| compound | symmetry | case | theory | remark | result |
|---|---|---|---|---|---|
| CoAl | Pm-3m | free-standing 0.96 nm diameter [100] nanowire, 18 atoms per repeat, as Al9Co9, 300 K, current along the wire | RPBE on rescaled PBEsol geometries | not checked against measurements | ballistic quantum conductance at ΔEF = -0.2 eV 8.53 G₀; ballistic quantum conductance at ΔEF = -0.1 eV 7.67 G₀; ballistic quantum conductance at ΔEF = +0.1 eV 6.75 G₀; ballistic quantum conductance at ΔEF = +0.2 eV 6.58 G₀ |
| CH2C(O)CHCHCHC + O → CH2C(O)CCHCHC + OH reaction with all species adsorbed on Rh(211) | - | - | rev-vdW-DF2 | this method missed its lab check | activation energy relative to the separately adsorbed reactants 1.12 eV |
| a-Si3N4 surface bearing 4.3 NH2 groups and 4.3 NH groups per nm² | - | reaction N-H* + SiMe3Cl → N-SiMe3* + HCl (SiMe3Cl = chlorotrimethylsilane), 1.16 nm² surface unit cell, gas-phase pressure of 10 Pa | transition-state theory on r2SCAN+rVV10 | this method missed its lab check on sticking probabilities; its edge-sharing tetrahedra may be unusually reactive; one patch of a glass that a learned potential made; the adsorbed by-product has given its proton to another atom; the slab has a lower form | lg(r_net / s⁻¹) per site, competing pathways excluded, T = 150 °C -7.1; lg(r_net / s⁻¹) per site, competing pathways excluded, T = 250 °C -6.0; lg(r_net / s⁻¹) per site, competing pathways excluded, T = 350 °C -5.3; lg(r_net / s⁻¹) per site, competing pathways excluded, T = 450 °C -4.8 |
| pristine W(110) compared with an amorphous Si3N4 surface carrying 4.3 NH2 and 4.3 NH groups per nm² | - | initial uptake of MoCl5 after the inhibitor acetylacetone (enol) (100 Pa; a layer with a one-molecule gap in each cell wherever it stays), precursor pressure of 10 Pa | transition-state theory on optB88-vdW//r2SCAN+rVV10 (no better than guessing on published processes) | r2SCAN+rVV10 missed its lab check on sticking probabilities; first steps on ideal surfaces, not a film's selectivity; one patch of a glass that a learned potential made; the limits are for a further step that takes 1 s or no time; the slab has a lower form; this approach missed its lab check on selectivity; uptake on Si3N4 may be too high; uptake on W(110) may be too high | lower estimate of log10 of the relative uptake rate, W(110) vs. Si3N4, at T = 250 °C 0.0; orders of magnitude by which uptake on W(110) is faster than on Si3N4 at 250 °C, upper limit 7.7 |
| baddeleyite-type hafnium oxide | - | carbon–silicon complex (C_{O}–Si_{Hf}), charge +2, on the O site with 3 Hf at 2.04 to 2.14 Å, atom: Hf with 6 O at 2.04 to 2.27 Å and 1 C at 2.41 Å, 2.2 Å from the defect | HSE06 ΔSCF on r2SCAN geometries | such values missed their lab check, which had only other elements; the frozen core may make Hf's shifts 10 to 20% too large | Hf 4f core-level shift relative to the perfect crystal 0.06 eV |
| V_O defect in amorphous InGaZnO4 with a low density of 5.24 g/cm³ | - | 168-atom model no. 7 | DD-PBE0 | a learned potential made the glass; not checked against measurements | energy separation EC − ET for the +2/0 transition between the lowest-energy sites of the two charge states 0.62 eV |
| CH3CHC(C)O adsorbed on Ru(10-15) | - | - | rev-vdW-DF2 | - | minimum bond length from adsorbed-species carbon to surface ruthenium 2.03 Å; minimum bond length from adsorbed-species oxygen to surface ruthenium 2.00 Å; length of the longest C-C bond within the adsorbed species 1.51 Å; internal C-O bond length of the adsorbate 1.34 Å; internal C-H bond length of the adsorbate 1.10 Å |
| MFM capacitor at V = 0 (film: Pca21 Hf0.5Zr0.5O2 (111), both electrodes: Ru (0001)) | - | 6 cation planes thick, ordered alloy, hcp Ru strained to fit the film, abrupt single-domain model, polarization counted from cubic fluorite, with Al in place of all the outermost cations and 1/2 O removed for each outermost cation at its top interface, polarized toward the top interface, at the interface that the polarization points away from | r2SCAN+rVV10 | not checked against measurements | surface density of contacts between the film's Hf and the electrode's Ru 15.5 per nm²; shortest distance from a film hafnium atom to an electrode ruthenium atom 2.99 Å; avg. contact length, film Hf to electrode Ru 3.42 Å |
| gas-phase dissociation Sn(hmds)2⁺ → Sn(hmds) + hmds⁺ (rearranged) | - | hmds: bis(trimethylsilyl)amido | ωB97M-V//ωB97X-D3(BJ) | not checked against measurements | E_diss at 0 K 1.64 eV |
| OH-terminated α-cristobalite SiO2(101) bearing 4.9 single Si–OH groups per square nanometer | - | Hf atom (in Cl3GaHHfO2; bonded to O and 3 Cl, and to O of the surface) of the adsorbed product of the step Ga-O-H* + HfCl4 → Ga-O-HfCl3* + HCl (earlier: GaMe3 binds at O-H and loses Me as CH4, then H2O replaces the grafted group's Me with OH, releasing CH4 (twice)), coverage = 0.61/nm2 | r2SCAN ΔSCF on r2SCAN+rVV10 geometries | not checked against measurements; the product may have lower forms; less sure for a transition metal in a compound | ΔEB(Hf 4f7/2) relative to Hf bound to 4 Cl in HfCl4(g) -1.63 eV; Hf 4f7/2 BE shift, initial-state part (reference: Hf bonded to 4 Cl in gas-phase HfCl4) -1.04 eV; Hf 4f7/2 final-state shift (screening part only) vs. Hf bonded to 4 Cl in HfCl4(g) -0.59 eV |
| interstitial N at the (112)[1-10] symmetric tilt grain boundary in C11b MoSi2 | - | solute coverage 4.89 atoms/nm² | DFT (r2SCAN) | the solute changed the boundary's structure | minimum N–Si separation 1.71 Å; Bader charge on the nitrogen solute -2.34 e; GB expansion along the plane normal, referenced to the clean GB 0.68 Å |
| benzene adsorbed on Si(100)-(2×1), with one Cl on each dimer atom | - | molecular adsorbate, areal density 0.85 nm⁻² | r2SCAN+rVV10 | - | adsorbate net charge from Bader analysis 0.02 e; adsorption-induced vacuum level shift -0.04 eV |